DFT results

Within r2SCAN, anatase TiO2:Hf (I41/amd) with Hf_Ti on 3.12% of Ti sites, 9.1×10²⁰ cm⁻³ (periodic neutral impurities, r2SCAN lattice of the undoped host, spin-orbit coupling neglected) (remark: not checked against measurements) is found to have a number of delocalized host-band carriers per dopant atom of 0.00.

HfS2 (P-3m1) with 4.17% of the Hf sites occupied by Nb (6.2×10²⁰ cm⁻³) (bulk layered crystal, periodic array of neutral dopants, at the undoped r2SCAN+rVV10 lattice, site symmetry 2/m, no spin-orbit coupling) was studied in r²SCAN on r²SCAN+rVV10 geometries (remark: not checked against measurements; another form is close in energy, and other methods may prefer it; one dopant per cell can't show mixed charge states), where its number of delocalized host-band carriers per dopant atom equals 0.00.